Calculated properties

crystal & symmetry & case & functional & magnetic moment [μB/atom] \\
\hline
MnS2 & Pa-3 & ε_[111] = -1.5%, uniaxial & GGA-PBEsol & 0.33 \\